Computed values

tetragonal Ta in No. 136, interstitial C (C_i), p(CH4) = p(H2) = 1 bar, assuming no compound formation
functional: PBEsol on rescaled r2SCAN geometries
remark: the same calculation in r2SCAN missed its lab check on heats of solution; beyond the dilute limit, so only a formal value
log₁₀ c_eq (dissolved C atoms per host atom, T = 100 °C): 2.4
log₁₀ c_eq (dissolved C atoms per host atom, T = 400 °C): 3.5
log₁₀ c_eq (dissolved C atoms per host atom, T = 800 °C): 4.2